Y2AlGaO6 [P21/c]
functional: r²SCAN
volume: 10.6 Å³/atom

Ca₂Ni₂Ge (calcium nickel germanide), (100) surface slab, ~9 Å thick, indexed on the ordered crystal's axes
functional: GGA-PBEsol
theoretical band gap: 0.00 eV

tetragonal MgLa₂Zn₃In₄ intermetallic [#115], neutral zinc antisite on the indium site (site 1 of 3), 30-atom cell, μi = μi(pure element)
functional: r2SCAN+D3(BJ)-ATM
formation energy: 0.32 eV

trigonal Ag₂BaFeV₂O₈ [#164]
functional: r²SCAN
density of states within about 0.4 eV of the Fermi level: 0.207 states/eV per atom
spin polarisation near the Fermi level: -98.65 %
largest spin moment on one atom: 3.738 μB